{"formula": "a Si dangling bond (backed by three Si) near the interface of Si2N2O on Si(001)", "case": "1.0 Å into the Si from interface 2, total charge 0, reaction: Si• + HF → Si-F + H", "xc": "r2SCAN+rVV10", "remark": "one path at one site in one model; a route with other bond changes is lower; the released atom ends up bonded, not free; not checked against measurements", "barrier for the forward reaction [eV]": 1.05, "ETS − EFS [eV]": 1.63}
{"formula": "a C dangling bond (backed by three Si) near the interface of SiO2 on the polar faces of 4H-SiC (model 2)", "case": "0.8 Å into the 4H-SiC from interface 2, the C face, (000-1), of 4H-SiC against SiO2, total charge 0, reaction: C• + H2 → C-H + H", "xc": "RPBE", "remark": "one path at one site in one model; the same calculation in HSE06 missed its lab check", "barrier for the forward reaction [eV]": 0.99, "ETS − EFS [eV]": 0.75, "reaction energy [eV]": 0.24}
{"formula": "ordinary Si–O bond in the vicinity of the interface of amorphous SiO2 on amorphous InGaZnO4", "case": "0.4 Å into the amorphous InGaZnO4 from interface 1, total charge 0, reaction: among the atoms of Si-O + a free H atom, a step that breaks In-O, In-O and Zn-O and forms In-O, Zn-O, Zn-O and O-H", "xc": "r²SCAN", "remark": "one path at one site in one model; a more direct path may be much lower; not checked against measurements", "barrier for the forward reaction [eV]": 0.24}
{"formula": "SiO2 on Si0.75Ge0.25(001) pseudomorphic to Si", "case": "Si dangling bond (backed by two Si and one Ge, a centre of the Pb family) near the interface, 0.9 Å into the Si0.75Ge0.25 from interface 1, total charge 0, reaction: Si-H → bare Si + H in a nearby bond", "xc": "HISS", "remark": "one path at one site in one model; more than one step, with one saddle converged; the same calculation in HSE06 missed its lab check", "barrier for the forward reaction [eV]": 2.85}
{"formula": "threefold-coordinated N with a dangling bond (bonded to three Ga) near SiO2/GaN interfaces on polar GaN faces", "case": "1.0 Å into the GaN from interface 2, the N face, (000-1), of GaN against SiO2, total charge 0, reaction: N• + H2 → N-H + H", "xc": "LC-ωPBE", "remark": "one path at one site in one model; the reactants have a lower arrangement; not checked against measurements", "barrier for the forward reaction [eV]": 0.50}
{"formula": "a regular Si-O bond near the interface of SiO2 on the polar faces of Al0.25Ga0.75N", "case": "1.6 Å into the amorphous SiO2 from interface 1, the metal face, (0001), of Al0.25Ga0.75N against SiO2, total charge 0, reaction: Si-O + H2 → Si-H + H-O", "xc": "HISS", "remark": "one path at one site in one model; may include a change elsewhere in the stack; not checked against measurements", "barrier for the forward reaction [eV]": 1.24, "ETS − EFS [eV]": 1.63, "reaction energy [eV]": -0.39}
{"formula": "SiO2 on (001) silicon", "case": "Si dangling bond (backed by three Si, a model of the Pb1 centre) near the interface, 0.6 Å into the Si from interface 2, total charge 0, reaction: Si-H + HF → Si-F + H2", "xc": "r2SCAN+rVV10", "remark": "one path at one site in one model; not checked against measurements", "barrier for the forward reaction [eV]": 1.52}
{"formula": "threefold-coordinated Si with back bonds to one Ge, one O and one Si near the interface of HfO2/SiO2 on Si-strained Si0.75Ge0.25(001)", "case": "0.6 Å into the Si0.75Ge0.25 from interface 1, the upper (001) face of Si0.75Ge0.25 against SiO2, total charge 0, reaction: Si-H + H2O → Si-OH + H2", "xc": "HSE06", "remark": "one path at one site in one model; the molecule starts bonded to another atom; not checked against measurements", "barrier for the forward reaction [eV]": 3.39}
{"formula": "Si DB backed by three Si atoms near the Si(001)/HfO2 interface", "case": "0.7 Å into the Si from interface 2, the lower (001) face of Si against HfO2, total charge 0, reaction: Si• + NH3 → Si-NH2 + H", "xc": "HSE06", "remark": "one path at one site in one model; the released atom ends up bonded, not free; more than one step, with one saddle converged; not checked against measurements", "barrier for the forward reaction [eV]": 1.07, "ETS − EFS [eV]": 1.16}
{"formula": "O vacancy near the interface of a HfO2 and SiO2 bilayer on Si(001), HfO2 outermost", "case": "4.5 Å into the amorphous HfO2 from interface 2, the first interface of SiO2 with HfO2, total charge +1, reaction: H in the O vacancy → the vacancy + H on a nearby anion", "xc": "HSE06", "remark": "one path at one site in one model; not checked against measurements", "barrier for the forward reaction [eV]": 1.97, "ETS − EFS [eV]": 0.59, "reaction energy [eV]": 1.39}
{"formula": "dangling bond of N3≡Ga• type near the Al0.25Ga0.75N(0001)/Al2O3 interface", "case": "0.9 Å into the Al0.25Ga0.75N from interface 1, the Ga face, (0001), of Al0.25Ga0.75N against Al2O3, total charge 0, reaction: Ga• + H2 → Ga-H + H", "xc": "LC-ωPBE", "remark": "one path at one site in one model; not checked against measurements", "barrier for the forward reaction [eV]": 0.58}
{"formula": "Si dangling bond with two Si and one O back bonds near the Si(001)/Al2O3 interface", "case": "0.6 Å into the Si from interface 2, the lower (001) face of Si against Al2O3, total charge 0, reaction: Si• + H2O → Si-OH + H", "xc": "r²SCAN", "remark": "one path at one site in one model; a route with other bond changes is lower; the released atom ends up bonded, not free; not checked against measurements", "barrier for the forward reaction [eV]": 1.58}